Formula & System & Theory & Remark & Result \\
\hline
an isolated pair of neutral H and Se atoms & lowest electronic state found, relative to the separate atoms & scalar-relativistic PBE0 & not checked against measurements & interaction energy (0.25 Å apart) 439.3 eV; interaction energy (0.3 Å apart) 288.1 eV; interaction energy (0.35 Å apart) 199.4 eV; interaction energy (0.4 Å apart) 144.0 eV; interaction energy (0.45 Å apart) 107.2 eV; interaction energy (0.5 Å apart) 81.20 eV \\
an isolated pair of neutral Ar and Tl atoms & lowest electronic state found, relative to the separate atoms & scalar-relativistic MP2 & not checked against measurements; lacks spin-orbit coupling, which matters here & interaction energy (1 Å apart) 172.7 eV; interaction energy (1.1 Å apart) 115.8 eV; interaction energy (1.2 Å apart) 79.11 eV; interaction energy (1.3 Å apart) 54.62 eV; interaction energy (1.4 Å apart) 37.98 eV; interaction energy (1.5 Å apart) 26.55 eV \\
Zn–As pair (neutral atoms, isolated) & lowest electronic state found, relative to the separate atoms & scalar-relativistic r2SCAN & not checked against measurements & interaction energy (0.6 Å apart) 866.7 eV; interaction energy (0.7 Å apart) 506.3 eV; interaction energy (0.8 Å apart) 295.5 eV; interaction energy (0.9 Å apart) 170.8 eV; interaction energy (1 Å apart) 102.1 eV; interaction energy (1.1 Å apart) 63.24 eV \\
I–Re pair (neutral atoms, isolated) & lowest electronic state found, relative to the separate atoms & scalar-relativistic LDA & not checked against measurements & interaction energy (0.9 Å apart) 488.6 eV; interaction energy (1 Å apart) 310.9 eV; interaction energy (1.1 Å apart) 200.7 eV \\
He–Al pair (neutral atoms, isolated) & lowest electronic state found, relative to the separate atoms & scalar-relativistic ωB97M-V & not checked against measurements & interaction energy (0.05 Å apart) 5441.4 eV; interaction energy (0.07 Å apart) 3503.3 eV; interaction energy (0.1 Å apart) 2115.0 eV; interaction energy (0.125 Å apart) 1497.7 eV; interaction energy (0.15 Å apart) 1106.1 eV; interaction energy (0.2 Å apart) 659.2 eV \\
B–Mn pair (neutral atoms, isolated) & lowest electronic state found, relative to the separate atoms & scalar-relativistic r2SCAN & not checked against measurements & interaction energy (1.4 Å apart) 0.026 eV; interaction energy (1.5 Å apart) -0.963 eV; interaction energy (1.6 Å apart) -1.658 eV \\
Li–Te pair (neutral atoms, isolated) & lowest electronic state found, relative to the separate atoms & scalar-relativistic r2SCAN & not checked against measurements & interaction energy (0.1 Å apart) 10379.8 eV; interaction energy (0.125 Å apart) 7171.3 eV; interaction energy (0.15 Å apart) 5241.1 eV; interaction energy (0.2 Å apart) 3120.8 eV; interaction energy (0.25 Å apart) 1991.5 eV; interaction energy (0.3 Å apart) 1321.2 eV \\
W–Ir pair (neutral atoms, isolated) & lowest electronic state found, relative to the separate atoms & scalar-relativistic ωB97M-V & not checked against measurements & interaction energy (1 Å apart) 285.2 eV \\
an isolated pair of neutral Zr and Bi atoms & lowest electronic state found, relative to the separate atoms & scalar-relativistic CCSD(T) & not checked against measurements; lacks spin-orbit coupling, which matters here & interaction energy (1.1 Å apart) 199.2 eV; interaction energy (1.2 Å apart) 134.7 eV; interaction energy (1.3 Å apart) 91.74 eV; interaction energy (1.4 Å apart) 62.61 eV; interaction energy (1.5 Å apart) 42.72 eV; interaction energy (1.6 Å apart) 29.13 eV \\
Mn–In pair (neutral atoms, isolated) & lowest electronic state found, relative to the separate atoms & scalar-relativistic LDA & not checked against measurements & interaction energy (0.7 Å apart) 589.4 eV; interaction energy (0.8 Å apart) 354.5 eV; interaction energy (0.9 Å apart) 225.4 eV; interaction energy (1 Å apart) 147.7 eV; interaction energy (1.1 Å apart) 97.15 eV; interaction energy (1.2 Å apart) 63.74 eV \\
V–Fe pair (neutral atoms, isolated) & lowest electronic state found, relative to the separate atoms & scalar-relativistic ωB97M-V & not checked against measurements & interaction energy (0.2 Å apart) 11051.9 eV; interaction energy (0.25 Å apart) 6736.4 eV; interaction energy (0.3 Å apart) 4307.5 eV; interaction energy (0.35 Å apart) 2896.5 eV; interaction energy (0.4 Å apart) 2042.8 eV; interaction energy (0.45 Å apart) 1488.8 eV \\
Ge–Re pair (neutral atoms, isolated) & lowest electronic state found, relative to the separate atoms & scalar-relativistic MP2 & not checked against measurements; lacks spin-orbit coupling, which matters here; less sure, as one determinant describes the pair poorly & interaction energy (1.3 Å apart) 45.53 eV; interaction energy (1.5 Å apart) 16.89 eV \\
free pair of neutral rhodium atoms & lowest electronic state found, relative to the separate atoms & scalar-relativistic ωB97M-V & not checked against measurements & interaction energy (0.8 Å apart) 550.3 eV; interaction energy (0.9 Å apart) 321.4 eV; interaction energy (1 Å apart) 192.2 eV; interaction energy (1.1 Å apart) 116.5 eV; interaction energy (1.2 Å apart) 71.07 eV; interaction energy (1.3 Å apart) 43.30 eV \\
free pair of neutral sulfur atoms & lowest electronic state found, relative to the separate atoms & scalar-relativistic ωB97M-V & not checked against measurements & interaction energy (0.15 Å apart) 9260.5 eV; interaction energy (0.2 Å apart) 5342.3 eV; interaction energy (0.25 Å apart) 3358.6 eV; interaction energy (0.3 Å apart) 2280.2 eV; interaction energy (0.35 Å apart) 1658.6 eV; interaction energy (0.4 Å apart) 1204.9 eV \\
Mg–Ir pair (neutral atoms, isolated) & lowest electronic state found, relative to the separate atoms & scalar-relativistic CCSD(T) & not checked against measurements; lacks spin-orbit coupling, which matters here & interaction energy (0.9 Å apart) 171.2 eV; interaction energy (1 Å apart) 108.1 eV; interaction energy (1.1 Å apart) 68.59 eV; interaction energy (1.2 Å apart) 43.97 eV; interaction energy (1.3 Å apart) 28.54 eV; interaction energy (1.4 Å apart) 18.47 eV \\
an isolated pair of neutral Na and Rh atoms & lowest electronic state found, relative to the separate atoms & scalar-relativistic CCSD(T) & not checked against measurements; less sure, as one determinant describes the pair poorly & interaction energy (0.6 Å apart) 536.9 eV \\
Ne–Al pair (neutral atoms, isolated) & lowest electronic state found, relative to the separate atoms & scalar-relativistic LDA & not checked against measurements & interaction energy (0.9 Å apart) 50.68 eV; interaction energy (1 Å apart) 29.97 eV; interaction energy (1.1 Å apart) 18.00 eV; interaction energy (1.2 Å apart) 11.04 eV; interaction energy (1.3 Å apart) 6.943 eV; interaction energy (1.4 Å apart) 4.490 eV \\
Be–Hg pair (neutral atoms, isolated) & lowest electronic state found, relative to the separate atoms & scalar-relativistic MP2 & not checked against measurements & interaction energy (1.8 Å apart) 2.105 eV; interaction energy (2 Å apart) 0.915 eV; interaction energy (2.2 Å apart) 0.372 eV; interaction energy (2.4 Å apart) 0.132 eV; interaction energy (2.6 Å apart) 0.027 eV \\
F–Na pair (neutral atoms, isolated) & lowest electronic state found, relative to the separate atoms & scalar-relativistic MP2 & not checked against measurements & interaction energy (1.5 Å apart) -2.895 eV \\
F–Tc pair (neutral atoms, isolated) & lowest electronic state found, relative to the separate atoms & scalar-relativistic LDA & not checked against measurements & interaction energy (0.5 Å apart) 772.9 eV; interaction energy (0.6 Å apart) 419.5 eV; interaction energy (0.7 Å apart) 227.9 eV; interaction energy (0.8 Å apart) 127.1 eV; interaction energy (0.9 Å apart) 72.65 eV; interaction energy (1 Å apart) 41.59 eV \\
Li–Zr pair (neutral atoms, isolated) & lowest electronic state found, relative to the separate atoms & scalar-relativistic Hartree-Fock & not checked against measurements & interaction energy (2.4 Å apart) 0.229 eV \\
an isolated pair of neutral Cr and As atoms & lowest electronic state found, relative to the separate atoms & scalar-relativistic r2SCAN & not checked against measurements & interaction energy (0.6 Å apart) 711.9 eV; interaction energy (0.7 Å apart) 428.7 eV; interaction energy (0.8 Å apart) 267.7 eV; interaction energy (0.9 Å apart) 167.8 eV; interaction energy (1 Å apart) 105.6 eV; interaction energy (1.1 Å apart) 66.79 eV \\
I–Lu pair (neutral atoms, isolated) & lowest electronic state found, relative to the separate atoms & scalar-relativistic Hartree-Fock & not checked against measurements & interaction energy (0.4 Å apart) 8220.6 eV; interaction energy (0.45 Å apart) 5649.7 eV; interaction energy (0.5 Å apart) 4009.9 eV; interaction energy (0.6 Å apart) 2177.4 eV; interaction energy (0.7 Å apart) 1246.2 eV; interaction energy (0.8 Å apart) 738.8 eV \\
C–Sr pair (neutral atoms, isolated) & lowest electronic state found, relative to the separate atoms & scalar-relativistic MP2 & not checked against measurements & interaction energy (0.4 Å apart) 954.4 eV; interaction energy (0.45 Å apart) 691.8 eV; interaction energy (0.5 Å apart) 514.2 eV; interaction energy (0.6 Å apart) 302.4 eV; interaction energy (0.7 Å apart) 185.4 eV; interaction energy (0.8 Å apart) 113.5 eV \\
an isolated pair of neutral B and Rb atoms & lowest electronic state found, relative to the separate atoms & scalar-relativistic CCSD(T) & not checked against measurements & interaction energy (0.9 Å apart) 70.66 eV; interaction energy (1 Å apart) 46.02 eV; interaction energy (1.1 Å apart) 30.16 eV; interaction energy (1.2 Å apart) 20.06 eV; interaction energy (1.3 Å apart) 13.63 eV; interaction energy (1.4 Å apart) 9.486 eV \\
an isolated pair of neutral Rb and Sn atoms & lowest electronic state found, relative to the separate atoms & scalar-relativistic CCSD(T) & not checked against measurements & interaction energy (2.6 Å apart) 0.050 eV; interaction energy (2.8 Å apart) -0.712 eV \\
H–Nb pair (neutral atoms, isolated) & lowest electronic state found, relative to the separate atoms & scalar-relativistic ωB97M-V & not checked against measurements & interaction energy (0.6 Å apart) 63.63 eV; interaction energy (0.7 Å apart) 37.29 eV; interaction energy (0.8 Å apart) 22.19 eV; interaction energy (0.9 Å apart) 13.10 eV; interaction energy (1 Å apart) 7.376 eV; interaction energy (1.1 Å apart) 3.644 eV \\
an isolated pair of neutral Ru and Ag atoms & lowest electronic state found, relative to the separate atoms & scalar-relativistic r2SCAN & not checked against measurements & interaction energy (2.4 Å apart) -1.471 eV \\
an isolated pair of neutral Li and Hg atoms & lowest electronic state found, relative to the separate atoms & scalar-relativistic r2SCAN & not checked against measurements & interaction energy (2.6 Å apart) -0.170 eV \\
Y–Sb pair (neutral atoms, isolated) & lowest electronic state found, relative to the separate atoms & scalar-relativistic Hartree-Fock & not checked against measurements & interaction energy (2.2 Å apart) 2.278 eV; interaction energy (2.4 Å apart) 0.489 eV \\
Li–Pt pair (neutral atoms, isolated) & lowest electronic state found, relative to the separate atoms & scalar-relativistic LDA & not checked against measurements & interaction energy (0.4 Å apart) 726.2 eV; interaction energy (0.45 Å apart) 518.5 eV; interaction energy (0.5 Å apart) 377.2 eV; interaction energy (0.6 Å apart) 209.5 eV \\
P–Rh pair (neutral atoms, isolated) & lowest electronic state found, relative to the separate atoms & scalar-relativistic ωB97M-V & not checked against measurements & interaction energy (1.8 Å apart) -2.387 eV; interaction energy (2 Å apart) -2.923 eV \\